First-principles data

MACE-MPA-0 (machine-learned potential) run on B4FeNi5 (space group C2/m) (remark: doubtful: the cell and its end members may not have kept one structure) finished: mixing enthalpy with respect to Immm Fe3B2 and Immm Ni3B2 = 60.12 meV/atom